First-principles data

oxygen vacancy near the a-SiO<sub>2</sub>/β-Ga<sub>2</sub>O<sub>3</sub>(-201) interface, 3.1 Å into the amorphous SiO2 from interface 2, at a site bonded to 2 Si by HSE (remark: one site in one model; a metastable level; not converged with the cell's size; this method missed its lab check) -> (+1/0) charge transition level above the VBM of β-Ga<sub>2</sub>O<sub>3</sub> 1.66 eV, transition level below conduction band of β-Ga2O3 (+1/0) 2.53 eV, E(+1/0) − E<sub>V</sub>, with E<sub>V</sub> of amorphous SiO<sub>2</sub> 2.12 eV, separation between the amorphous SiO<sub>2</sub> conduction-band edge and the +1/0 trap level, E<sub>C</sub> − E<sub>t</sub> 5.35 eV